Calculated properties

r2SCAN predicts that ordered Cd<sub>0.5</sub>Zn<sub>0.5</sub>Se<sub>0.5</sub>Te<sub>0.5</sub> in R3m (ε<sub>biax</sub> = -2.4% in the (10-10) plane) has an energy relative to the unstrained cell of 8.596 meV/atom and a mean in-plane stress, positive in tension of -1.993 GPa.